Compound & System & Functional & Remark & Result \\
\hline
Ru(CO)$_{2}$* fragmentation step giving Ru(CO)* + CO* on an Ru(0001) slab & - & optB88-vdW//rev-vdW-DF2 & this method puts whole depositions too far uphill & reaction energy (each species adsorbed separately) 0.07 eV \\
OH-terminated α-cristobalite SiO$_{2}$(101), 4.9 single SiOH/nm² & reaction O-H* + Ni(acac)2 → O-Ni(acac)* + Hacac (first ligand exchange), 1.63 nm² slab cell & r2SCAN+rVV10 & its electronic state is in doubt & Bader charge of the reacting H atom at the transition state 0.66 e; Bader charge of the reacting Ni atom at the transition state 1.20 e \\
GaAs (F-43m) with 6.25% of the As atoms replaced by C (1.4×10²¹ cm⁻³) & neutral dopants arranged periodically, fixed undoped r2SCAN cell, without spin-orbit interaction & HSE06 on r2SCAN geometries & not checked against measurements & dopant scattering potential for holes (rms matrix element times cell volume, between states 0.78 Å⁻¹ apart and 0.29 eV from the band edge) 54 eV Å³ \\
unsupported (100) nanosheet comprising 6 cationic layers of m-ZrO$_{2}$ (P21/c) & 1 × (2 N replacing 3 O) per surface in a 28 Å² cell & one-shot HSE06 on r2SCAN+rVV10 orbitals and geometries & not checked against measurements; the k-mesh can miss a band edge & ionisation energy (mean of both faces) 6.21 eV; electron affinity (mean of both faces) 2.29 eV; calculated band gap (counting any surface states) 3.9 eV \\